Simulation summary

Ba2BiSbO6 (C2/m), +1% uniaxial strain along [100] | r²SCAN+D3(BJ)-ATM+SOC | calculated smallest direct gap 3.042 eV
ZnPb2O2Cl2 (C2/m, no. 12) | vdW-DF3-opt2 | volume 20 Å³ per atom